Calculated properties

formula; space group; system; theory; average outward displacement of the defect's nearest neighbors [Å]; maximum atomic displacement in the host lattice [Å]
chalcopyrite-type zinc germanium phosphide; -; neutral V_Zn defect, supercell size: 32 atoms; r²SCAN; -0.125; 0.132
trigonal Mo2W2SeTe7; P3m1; neutral V_W defect (next to 3 Se and 3 Te), supercell size: 36 atoms; rev-vdW-DF2; 0.004; 0.199
monoclinic ordered Pt2Ge0.5Si0.5; C2/m; neutral Pt_Ge defect, supercell size: 24 atoms; r²SCAN; 0.081; 0.109
monoclinic Bi2Sb2SeTe5; Cm; neutral Bi_Sb defect (next to 6 Te), supercell size: 30 atoms; r²SCAN+D3(BJ); 0.055; 0.078
rutile GeO2; P42/mnm; neutral Ge vacancy, 24-atom cell; GGA-PBE; 0.085; 0.108
Zr4InAlN2; P-6m2; neutral Al-on-In antisite, under -2% of biaxial strain in the (0001) plane, 32-atom cell; GGA-PBEsol; -0.013; 0.027
tetragonal lanthanum aluminate (LaAlO3); I4/mcm; neutral La_Al defect, supercell size: 40 atoms; GGA-PBE; 0.266; 0.362
orthorhombic alumina (Al2O3); Pbcn; neutral V_Al defect, supercell size: 40 atoms; GGA-PBE; 0.173; 0.229